DFT results

Formula & Case & Method & Remark & Result \\
\hline
α-cristobalite SiO2(101) slab with single (Q3) silanols at a coverage of 4.9 nm⁻² & N atom (in F4H2NW; bonded to 2 H and W) of the adsorbed product of the step O-WF5* + NH3 → O-WF4(NH2)* + HF (earlier: WF6 binds at O-H and loses F as HF), surface concentration Γ = 0.61 nm⁻² & HSE06 ΔSCF on r2SCAN+rVV10 geometries & not checked against measurements; the product may have lower forms & core-level N 1s binding-energy shift (relative to N bonded to 3 H in gaseous NH3) -0.70 eV \\
adsorbate-free Ru (0001) facet & N atom (in C2H5N; bonded to 2 C, and to 2 Ru of the surface) of the adsorbed product of the step NMe2* → MeN=CH2* + H* (earlier: NMe2 is adsorbed alone), surface concentration Γ = 0.99 nm⁻² & PBEsol ΔSCF on r2SCAN+rVV10 geometries & not checked against measurements; the product may have lower forms & core-level N 1s binding-energy shift (relative to N bonded to H and 2 C in gaseous HNMe2, after adding the adsorbate-free surface's work function) -1.42 eV \\